Task: estimate the PBEsol result for a neutral Ta vacancy in MgTaRh2 [I4/mmm] (32-atom cell).
Answer: DOS near E_F (about ±0.4 eV) 0.427 states/eV per atom

Q: What does SevenNet-0 (machine-learned potential) give for Co8MnAl3Ga4 [Pm-3m]?
A: The incompressibility is 180 GPa.

Q: What does LDA give for MgSrO2 [P3121]?
A: The average volume per atom is 14.6 Å3/atom.

Task: estimate the r²SCAN+D3(BJ) result for oxygen on the fluorine site (O_{F}) (site 3 of 4) in Y2SrF8 [C2] (1 of 24 replaced).
Answer: net μ_spin per cell 1 μ_B and maximum atom-resolved spin moment 0.872 μ_B

Task: estimate the r²SCAN+SOC result for a neutral vacancy on the indium sublattice (V_{In}) (site 1 of 3) in Sn2In5 [C2/m] (in the indium-rich limit, using a cell of 28 atoms) (remark: doubtful: it includes the strain energy of another functional's geometry).
Answer: energy of formation 0.06 eV

Task: estimate the WC result for Mo5Ti4 [Fmmm].
Answer: calculated bandgap energy 0.00 eV

Q: What does TASK give for cobalt on the zinc site (Co_{Zn}) in ilmenite-type zinc metagermanate [R-3] (25% Co substitution)?
A: The net μ_spin per cell is 3 μ_B and the maximum atom-resolved spin moment is 2.679 μ_B.

Task: estimate the r2SCAN result for a (11-20)-oriented TaTiCN surface [R3m] (d_slab = 4.6 Å).
Answer: DOS near E_F (about ±0.2 eV) 0.455 states/eV per atom